Simulation summary

PBE0-D3(BJ)//ωB97X-D3(BJ) gives the gas-phase ion-pair formation e⁻ + ZnMe(CH2tBu) → Zn(CH2tBu)⁺ + CH3⁻ + e⁻ (remark: not checked against measurements) a reaction threshold energy from thermochemistry at 0 K of 9.78 eV.
ωB97M-V//ωB97X-D3(BJ) gives the Br-loss channel forming TaOBr⁻ in DEA to gaseous TaOBr2 (remark: not checked against measurements; includes a large, rough spin-orbit shift) a reaction threshold energy from thermochemistry at 0 K of 2.57 eV.
PBE0-D3(BJ)//ωB97X-D3(BJ) gives the gas-phase dissociative electron attachment e⁻ + CoI3 → CoI2 + I⁻ (remark: not checked against measurements) a reaction threshold energy from thermochemistry at 0 K of -1.95 eV.
ωB97M-V//ωB97X-D3(BJ) predicts that the gas-phase dissociative electron attachment e⁻ + SiMe2(OH) → SiMe(OH)⁻ + CH3 (remark: not checked against measurements) has a reaction threshold energy from thermochemistry at 0 K of 2.18 eV.
CCSD(T)//ωB97X-D3(BJ) predicts that dissociative electron attachment to gas-phase CF3OCF=CF2 forming CF3OCCF2⁻ + F (parent molecule: perfluoro(methyl vinyl ether)) (remark: not checked against measurements) has a reaction threshold energy from thermochemistry at 0 K of 2.42 eV.
PBE0-D3(BJ)//ωB97X-D3(BJ) predicts that the loss of F⁻ from IrF5 on gas-phase electron attachment to leave neutral IrF4 (remark: not checked against measurements; includes a large, rough spin-orbit shift) has a reaction threshold energy from thermochemistry at 0 K of -1.29 eV.
r2SCAN-D4//ωB97X-D3(BJ) gives the gas-phase electron–BBr3(CO) collision process yielding the BBr2(CO)⁺ fragment ion, a neutral Br atom and 2 free electrons (remark: not checked against measurements) a reaction threshold energy from thermochemistry at 0 K of 10.63 eV.
ωB97M-V//ωB97X-D3(BJ) predicts that the gas-phase dissociative ionization e⁻ + GaF2(NH2) → GaF(NH2)⁺ + F + 2 e⁻ (remark: not checked against measurements) has a reaction threshold energy from thermochemistry at 0 K of 13.22 eV.